DFT results

Co2B [I4/mcm], +2.4% biaxial strain in the (001) plane by PBEsol+DMFT → largest local d moment surviving at long times in the paramagnet 0.449 Bohr magnetons, highest instantaneous on-site magnetic moment of the d electrons 1.494 Bohr magnetons, m*/m_band 1.770
Ba2HfNbO6 [Fm-3m] by PBEsol+DMFT → largest local d moment surviving at long times in the paramagnet 0.392 Bohr magnetons, highest instantaneous on-site magnetic moment of the d electrons 1.479 Bohr magnetons, m*/m_band 1.430
MnCoAl [I4mm], constrained to the MnCoGa lattice by PBEsol+DMFT → largest local d moment surviving at long times in the paramagnet 2.820 Bohr magnetons, highest instantaneous on-site magnetic moment of the d electrons 3.152 Bohr magnetons
Pb2RuTaO6 [P4/mmm], under an applied pressure of 15 GPa by PBEsol+DMFT → largest local d moment surviving at long times in the paramagnet 0.481 Bohr magnetons, highest instantaneous on-site magnetic moment of the d electrons 1.342 Bohr magnetons, m*/m_band 1.699
BaMoH6 [R-3m] by PBEsol+DMFT → largest local d moment surviving at long times in the paramagnet 2.456 Bohr magnetons, highest instantaneous on-site magnetic moment of the d electrons 2.797 Bohr magnetons
CoPtPd2 [I-4m2] by PBEsol+DMFT → largest local d moment surviving at long times in the paramagnet 1.836 Bohr magnetons, highest instantaneous on-site magnetic moment of the d electrons 1.988 Bohr magnetons
Cr4IrRhSi2 [P-4m2] by PBEsol+DMFT → largest local d moment surviving at long times in the paramagnet 1.410 Bohr magnetons, highest instantaneous on-site magnetic moment of the d electrons 2.340 Bohr magnetons, m*/m_band 2.247
Cu2MnAlO4 [P-3m1] by PBEsol+DMFT → largest local d moment surviving at long times in the paramagnet 3.885 Bohr magnetons, highest instantaneous on-site magnetic moment of the d electrons 3.969 Bohr magnetons
CoAg2Ni6Cu6 [Fmm2], under an applied pressure of 4 GPa by PBEsol+DMFT → largest local d moment surviving at long times in the paramagnet 1.512 Bohr magnetons, highest instantaneous on-site magnetic moment of the d electrons 1.797 Bohr magnetons, m*/m_band 3.570
Pt4PdCo7 [P-1] by PBEsol+DMFT → largest local d moment surviving at long times in the paramagnet 1.205 Bohr magnetons, highest instantaneous on-site magnetic moment of the d electrons 1.767 Bohr magnetons, m*/m_band 2.819
VS2 [R-3m] by PBEsol+DMFT (remark: not the ground state) → largest local d moment surviving at long times in the paramagnet 0.388 Bohr magnetons, highest instantaneous on-site magnetic moment of the d electrons 1.824 Bohr magnetons, m*/m_band 1.382
CaNi2As2 [P4/nmm] by PBEsol+DMFT → largest local d moment surviving at long times in the paramagnet 0.104 Bohr magnetons, highest instantaneous on-site magnetic moment of the d electrons 0.981 Bohr magnetons, m*/m_band 1.306
WMn2B4 [Immm] by PBEsol+DMFT → largest local d moment surviving at long times in the paramagnet 1.303 Bohr magnetons, highest instantaneous on-site magnetic moment of the d electrons 2.230 Bohr magnetons
CrTiF5 [Immm] by PBEsol+DMFT → largest local d moment surviving at long times in the paramagnet 3.946 Bohr magnetons, highest instantaneous on-site magnetic moment of the d electrons 3.968 Bohr magnetons
Ti6C [P-31m] by PBEsol+DMFT → largest local d moment surviving at long times in the paramagnet 0.122 Bohr magnetons, highest instantaneous on-site magnetic moment of the d electrons 1.633 Bohr magnetons, m*/m_band 1.179
BaPbTiNbO6 [I4/mmm], under an applied pressure of 3 GPa by PBEsol+DMFT → largest local d moment surviving at long times in the paramagnet 0.150 Bohr magnetons, highest instantaneous on-site magnetic moment of the d electrons 1.453 Bohr magnetons, m*/m_band 1.222
MoZrTiSe6 [Cm] by PBEsol+DMFT → largest local d moment surviving at long times in the paramagnet 0.652 Bohr magnetons, highest instantaneous on-site magnetic moment of the d electrons 1.926 Bohr magnetons, m*/m_band 1.357
NiGaSi2O6 [R3], R3 order with 46% unlike pairs by PBEsol+DMFT → largest local d moment surviving at long times in the paramagnet 0.962 Bohr magnetons, highest instantaneous on-site magnetic moment of the d electrons 1.011 Bohr magnetons
Ca2MnRh3 [R-3m] by PBEsol+DMFT → largest local d moment surviving at long times in the paramagnet 3.518 Bohr magnetons, highest instantaneous on-site magnetic moment of the d electrons 3.677 Bohr magnetons
Ca2MnS3 [C2/m] by PBEsol+DMFT → largest local d moment surviving at long times in the paramagnet 4.784 Bohr magnetons, highest instantaneous on-site magnetic moment of the d electrons 4.806 Bohr magnetons
TaZrTi2O8 [P422] by PBEsol+DMFT (remark: doubtful: the run may have ended in a false, metastable or unconverged electronic or spin state) → largest local d moment surviving at long times in the paramagnet 0.159 Bohr magnetons, highest instantaneous on-site magnetic moment of the d electrons 1.119 Bohr magnetons, m*/m_band 1.028
TaMnCu6 [P4/mmm] by PBEsol+DMFT → largest local d moment surviving at long times in the paramagnet 3.386 Bohr magnetons, highest instantaneous on-site magnetic moment of the d electrons 3.541 Bohr magnetons
NbAlCo [P63/mmc] by PBEsol+DMFT → largest local d moment surviving at long times in the paramagnet 0.146 Bohr magnetons, highest instantaneous on-site magnetic moment of the d electrons 1.727 Bohr magnetons, m*/m_band 1.273
Ta2Mn3Al [Cmmm] by PBEsol+DMFT → largest local d moment surviving at long times in the paramagnet 0.883 Bohr magnetons, highest instantaneous on-site magnetic moment of the d electrons 2.070 Bohr magnetons, m*/m_band 1.812